compound; symmetry; system; method; remark; computed band gap [eV]
Ag4CuAl5; P-6m2; at 4.5 GPa; r2SCAN meta-GGA; -; 0.00
La2AsN2; I4/mmm; under 2 GPa; r²SCAN+rVV10; -; 0.00
Sb2As2Se3Te3; Pm; under uniaxial strain of +2.4% in the [100] direction, other dimensions fixed; DFT-LDA; doubtful: the gap is so narrow that the bands may be crossed or inverted; 0.12
Nb6Zn7; R-3m; -4.5% isotropic strain within the (0001) plane; DFT (PBEsol); -; 0.00